First-principles data

r²SCAN+U predicts that Ce3TaO6Br3 (space group P63/m, No. 176) has a minimum Ta–O interatomic distance of 2.00 Å, a minimum Ce–O interatomic distance of 2.28 Å and a minimum O–Br interatomic distance of 3.15 Å.
r²SCAN+U gives the terbium manganese oxide TbMnO4 (space group I41/amd, No. 141) an energy offset ΔE to the next same-spin valence band of 0.10 eV.